Calculated properties

Formula  Space group  Functional  Cohesive energy E<sub>c</sub> including the spin-orbit interaction [eV/atom]
Lu<sub>2</sub>Hf<sub>2</sub>O<sub>7</sub>  C2/m  DFT-r2SCAN  7.38
CuZnPtO<sub>4</sub>  Imma  DFT-r2SCAN  4.11
Li<sub>4</sub>YTaO<sub>6</sub>  C2  DFT-r2SCAN  5.73
K<sub>3</sub>IrF<sub>6</sub>  P2<sub>1</sub>/c  DFT-r2SCAN  3.95
NaYMgWO6  P21  DFT-r2SCAN  6.07
La<sub>2</sub>Ta<sub>3</sub>O<sub>8</sub>S<sub>2</sub>  Pnnm  DFT-r2SCAN  7.02
Li<sub>2</sub>Cu<sub>2</sub>IrO<sub>6</sub>  C2/m  DFT-r2SCAN  4.26
ScWN<sub>3</sub>  P2<sub>1</sub>/m  DFT-r2SCAN  6.31
KNaWS<sub>4</sub>  P2<sub>1</sub>/m  r2SCAN+rVV10  4.23
K3ScTa2O8  P-3m1  DFT-r2SCAN  6.05
Y<sub>2</sub>W<sub>2</sub>O<sub>9</sub>  Pbcn  DFT-r2SCAN  6.72
Y<sub>3</sub>PtSi<sub>3</sub>  Imm2  DFT-r2SCAN  5.49
La<sub>2</sub>Y<sub>3</sub>Ir<sub>2</sub>  C2/m  DFT-r2SCAN  5.29
OsC<sub>3</sub>O<sub>3</sub>Cl<sub>2</sub>  C2/m  r2SCAN+rVV10  5.59
KHfS<sub>3</sub>  C2/c  r2SCAN+rVV10  4.86
RbAlW<sub>2</sub>O<sub>8</sub>  P-3m1  DFT-r2SCAN  6.07